First-principles data

At the HSE06-D3(BJ)//r²SCAN+rVV10 level, the reaction O-InMe2* + glycol → O-InMe(OCH2CH2OH)* + CH4 (co-reactant's ligand exchange; following O-H* + InMe3 → O-InMe2* + CH4; the grafted In is bonded to one O and one OH of the surface) on α-cristobalite SiO2(101) with 4.9 single silanols per nm² (1.63 nm² cell) shows a computed gap of the thin slab with its surface states (before the step) of 5.89 eV, a highest occupied level of the slab (before the step, relative to vacuum) of -7.14 eV, a lowest unoccupied level of the slab (before the step, relative to vacuum) of -1.25 eV, a computed gap of the thin slab with its surface states (at the transition state) of 6.14 eV, a computed gap of the thin slab with its surface states (after the step, with any gaseous product gone) of 5.84 eV and a highest occupied level of the slab (after the step, with any gaseous product gone, relative to vacuum) of -7.29 eV.

At the PBEsol on HSE06 geometries level, Mg on Hf's site next to interstitial Cu in monoclinic HfO2 (P21/c) (charge 0, spin 1/2, about C1 symmetry) shows a net spin on all the Cu atoms of 0.53 electrons, a net spin on all the Hf atoms of 0.01 electrons, a net spin on all the Mg atoms of 0.00 electrons and a net spin on all the O atoms of 0.47 electrons.

At the LAK on r²SCAN geometries level, an H atom (of a hydroxyl; nearest O at 0.979 and 1.86 Å; its O has In at 2.14 Å (which has 5 O), In at 2.25 Å (5 O)) at interstitial H (charge +1; as a hydroxyl; nearest metals In at 2.6 Å, In at 2.6 Å, In at 2.6 Å, Zn at 2.7 Å and Zn at 3.0 Å) in InGaZnO4 (amorphous, quench rate = 3 K/ps) (remark: such values missed their lab check, which had only other elements; a learned potential made the glass) shows a quadrupole coupling C_Q of ²H of 0.250 MHz and a field-gradient asymmetry η of 0.03.